Simulation summary

SrPt2Zn3 (P6/mmm), La on the Sr site, substituted fraction x = 1/6 by hybrid DFT (HSE06) => substitutional energy -0.7 eV
Cs4CrTe4 (I-42m), (110) surface, 10.6 Å thin film by hybrid DFT (HSE06) => magnetic moment per atom 0.2 μB/atom
Ni5As2 (Ibam), (010) surface, 11.2 Å thin film by HSE12s => calculated E_gap 0.0 eV
ThOHCl (R-3m), neutral Cl vacancy, 32-atom cell, from the pure elements by r2SCAN+D4 => defect formation energy 4.6 eV
Y6Sb5Se (C2/m), (010) surface, 12.8 Å thin film by hybrid DFT (HSE06) => WF 3.8 eV
ScHfTe4 (P2/m), atomically thin sheet, thickness 1 layer by rMS-RPBEl => mean density of states in a window of roughly ±0.2 eV centred on EF 0.320 states/eV per atom
Li2NiO2 (P-3m1), (0001) surface, 9.9 Å film by hybrid DFT (HSE06) => E_vac − E_VBM 4.0 eV
Li2Ba2SbBi (P-6m2), (11-20) surface, 7.4 Å thin film by hybrid DFT (HSE06) => average nearest-neighbor distance 2.953 angstrom, geometric slab thickness excluding atomic radii 5.039 angstrom, shortest nearest-neighbor distance 2.623 angstrom
ZnRhF6 (R-3), Bi on the Rh site, substituted fraction x = 1/4 by hybrid DFT (HSE06) (remark: doubtful) => calculated largest energy gap near the Fermi level 1.822 eV
Li4HF3 (Pm-3m), O on the F site, substituted fraction x = 1/12 by TASK => total magnetic moment per cell 0.999 μ_B, max. atomic spin moment ms 0.540 μ_B
MnNi3Te2Se2 (Cmm2) by DFT (PBEsol) => enthalpy of formation -0.3 eV/atom
Ca2Pt2GaSn3 (Cm), neutral vacancy on the Ga sublattice, supercell size: 32 atoms, reference: pure elements by DFT (r2SCAN) => defect formation energy 1.0 eV
ScHfSn (P4/nmm), (100) surface, 8.4 Å film by r2SCAN+SOC (remark: doubtful: it includes the strain energy of another functional's geometry) => surface energy 1.6 J m-2
MnCr2TaO8 (Cmmm), (010) surface, 9.6 Å film by r2SCAN+rVV10 (remark: not the ground state) => magnetic moment per atom 0.7 μB/atom
Ta2MoN3 (P-62m), neutral N vacancy, 36-atom cell by DFT (r2SCAN) => mean density of states in a window of roughly ±0.4 eV centred on EF 0.423 states/eV per atom
ordered Hf0.6Zr0.2Ti0.2Se2 (Cm), atomically thin sheet, number of layers: 2 by HSE06+D3 => average nearest-neighbor distance 2.625 angstrom, height difference Δz between the highest and lowest atoms 9.494 angstrom, average spacing between neighboring layers 6.305 angstrom
TaNbNi2Si2 (Pmn21) by DFT (PBEsol) => bulk modulus K 230 GPa
CoSb2O3Br2 (P-1) by HISS (remark: not the ground state) => effective mass of electrons 0.59 mₑ
LiSb3O4Cl2 (Amm2), (110) surface, 3.7 Å film by DFT (r2SCAN) => calculated E_gap 3.4 eV
Y2Ag (P-62m) by hybrid DFT (HSE06) => calculated E_gap 0.0 eV
MgAl11N8As4 (P3m1), mid pair by PET-OMat-S (machine-learned potential) => pair binding energy (negative = bound) 0.432 eV
Hf3NbCo8 (R3m) by DFT (r2SCAN) => mean density of states in a window of roughly ±0.4 eV centred on EF 0.895 states/eV per atom, spin polarization around the Fermi energy -6.20 %, max. atomic spin moment ms 1.439 μ_B
LaScTiRuO6 (R3) by DFT (PBEsol) (remark: doubtful: the cell and its end members may not have kept one structure) => formation energy referenced to the R3 phases of LaScTi2O6 and LaScRu2O6 -110.0 meV per atom
TiSnSe4 (C2/m), sheet, 4 layers by rVV10 => cleaving energy 0.4 J m-2